Simulation summary

[HSE06 on r2SCAN geometries] low-density amorphous structure of InGaZnO4 at 4.75 grams per cubic centimetre, In atom (bonded to 5 O; to 6 O without the defect; 2.33 Å from the defect) at an O vacancy holding two H (charge +2; as one H on metal and a hydroxyl; the missing O was bonded to 2 In and 1 Ga; nearest metals Ga at 1.7 Å, In at 2.0 Å, In at 2.3 Å, In at 3.6 Å and Zn at 4.6 Å) (remark: such values missed their lab check, which had only other elements; a learned potential made the glass): ¹¹⁵In NMR quadrupolar coupling parameter C_Q = 283 MHz
[RPBE ΔSCF on r2SCAN+rVV10 geometries] bare Ru(0001), surface Ru atom (bonded to 9 Ru, and to Cl of the adsorbate; level with the adsorbate-free surface's top heavy atom; one of 4 alike) beside intact adsorbed TaCl5, coverage 0.99 per nm² (remark: its lab check passed, but had no case like this): binding energy Eb of the ruthenium 3d5/2 level with respect to the Fermi energy after calibration to one experimental line = 279.67 eV, Ru 3d5/2 binding energy shift relative to the substrate peak = -0.33 eV
[r2SCAN+rVV10] 180-degree domain wall lying in (010) in ferroelectric Pca21 ZrO2, with the tetragonal pattern reversed and the polar layers in register, which is locally Pbca, strained across the polar axis by +3% along a and 0% along b: average zirconium bond length within a domain = 2.177 angstrom, mean Zr bond length at the domain wall = 2.173 angstrom, mean zirconium bond length at the transition state of the moving domain wall = 2.215 angstrom
[r²SCAN] amorphous In-Ga-Zn oxide (In:Ga:Zn = 4:2:3), In atom (neighbours O at 2.04, 2.04, 2.06 and 2.07 Å; nearest metal Ga at 3.26 Å; 4.85 Å from the defect) at an O vacancy (charge +1; the missing O was bonded to 1 In, 1 Ga and 1 Zn; nearest metals Ga at 1.9 Å, Zn at 2.4 Å, In at 2.5 Å, Zn at 2.9 Å and In at 3.5 Å) (remark: not checked against measurements; a learned potential made the glass; it may ionize in a larger cell; this method's Ga and In couplings were 30 to 70% too small in two measured radicals; the isotropic part lacks core polarization; this form is never the stable one in HSE06): A_iso(¹¹⁵In) = 187 MHz, ¹¹⁵In hyperfine coupling tensor principal component (smallest in magnitude) = 185 MHz, principal ¹¹⁵In hyperfine coupling constant of intermediate magnitude = 185 MHz, principal value of A(¹¹⁵In) with the largest magnitude = 192 MHz
[HSE06 (partly with r2SCAN force constants) + T-matrix and Boltzmann transport] beta-SiC, Au at the Si position (Au_Si), neutral, 3 unpaired electrons (remark: the same calculation in r2SCAN missed its lab check; leaves out scattering by the defect's spin or reorientation; rough, as it's largely extrapolated to long waves; from a small supercell, whose images affect the defect strongly): lattice thermal conductivity at 300 K for a defect concentration of 1 × 10²¹ cm⁻³ = 43.9 W m-1 K-1
[r2SCAN on r2SCAN+rVV10 geometries] gaseous phenol, O atom (bonded to H and C), isolated molecule: net Bader charge of the oxygen atom in the ground state = -1.17 e, QTAIM charge of O in the presence of the core hole, including the hole's charge = -0.86 e
[scalar-relativistic MP2] an isolated pair of neutral O and Sn atoms, lowest electronic state found, relative to the separate atoms (remark: not checked against measurements): E_int at R = 0.2 Å = 7499.7 eV, E_int at R = 0.25 Å = 4630.7 eV, E_int at R = 0.3 Å = 3034.6 eV, E_int at R = 0.35 Å = 2102.1 eV, E_int at R = 0.4 Å = 1516.8 eV, E_int at R = 0.45 Å = 1112.7 eV
[rev-vdW-DF2] an adlayer of Me-amd on Co/Si-terminated CoSi(100), 1.17 nm² cell, Me-amd: N,N'-dimethylacetamidinate (remark: not checked against measurements): integral formation energy per adsorbate at 0.9 nm⁻² coverage, vs. CH4(g), NH3(g) and H2(g) = 2.40 eV, integral formation energy per adsorbate at 1.7 nm⁻² coverage, vs. CH4(g), NH3(g) and H2(g) = 2.43 eV, integral formation energy per adsorbate at 2.6 nm⁻² coverage, vs. CH4(g), NH3(g) and H2(g) = 2.45 eV, integral formation energy per adsorbate at 3.4 nm⁻² coverage, vs. CH4(g), NH3(g) and H2(g) = 2.80 eV
[r2SCAN+rVV10] wurtzite GaN with Sc on 12.5% of the cation sites, stress-free, one quasi-random Ga42Sc6N48 cell: V/N_cation = 23.31 Å³, lattice constant ratio (c/a) = 1.613, ū (cell-averaged internal parameter) = 0.3792
[PBEsol + transition-state theory with r2SCAN vibrations] Mo3Si in Pm-3n, 0.2 at.% excess Si (remark: the same calculation in r2SCAN missed its lab check on diffusion in compounds; a lower path may exist): diffusion activation energy Q of Mo for net transport, not tracer diffusion, at 300 °C = 3.02 eV, log₁₀(D / cm² s⁻¹) for net Mo transport at 100 °C (non-tracer) = -43.6, log₁₀(D / cm² s⁻¹) for net Mo transport at 300 °C (non-tracer) = -29.4, log₁₀(D / cm² s⁻¹) for net Mo transport at 400 °C (non-tracer) = -25.4
[r2SCAN+rVV10] clean GaAs(001)-c(4×4)α, reaction PH3(g) → PH2* + H* (dissociative adsorption; PH2 goes to the Ga atom and H to the As atom) at the two atoms of one dimer (bare Ga and bare As), the dimer is the middle one of its block, 1.28 nm² cell (remark: not checked against measurements): pre-reaction adsorption energy, negative when bound = -0.80 eV, energy change on going from the separated reactants to the product = -0.47 eV
[scalar-relativistic r2SCAN] isolated system of one neutral neon atom and one neutral tellurium atom, lowest electronic state found, the interaction energy over the bare nuclei's repulsion (remark: not checked against measurements): interatomic screening function at 3 Å separation = 2.25e-05, interatomic screening function at 3.25 Å separation = 5.5e-06